{"compound": "LaPoF", "space_group": "P6_3/mmc", "method": "r2SCAN+rVV10", "volume [Å^3/atom]": 25.1}
{"compound": "Ir2Ba(2 1 0)", "space_group": "Fd-3m", "method": "GGA-PBE", "surface formation energy [J/m²]": 0.72}